* Pd2Ag3 [R-3m]: r²SCAN ΔE_f -0.1 eV atom⁻¹
* MgZnGeO4 [Imma]: PBEsol ΔE_f -2.0 eV atom⁻¹
* Sb2GaP3 [R3]: SCAN (remark: doubtful: it includes the strain energy of another functional's geometry) ΔE_f 0.2 eV atom⁻¹
* LaPdMnGe2 [I-4m2]: HSE06 ΔE_f -0.9 eV atom⁻¹
* inverse Heusler Fe2NiSi: r²SCAN+rVV10 ΔE_f -0.3 eV atom⁻¹
* ordered Mg0.4Cd0.2Zn0.4Se [R3m]: PET-OMat-S (machine-learned potential) ΔE_f -0.9 eV atom⁻¹
* Y2LuGaN [P4/mmm]: OFR2 ΔE_f -1.1 eV atom⁻¹
* NaBiSTe [R3m]: PBEsol ΔE_f -0.6 eV atom⁻¹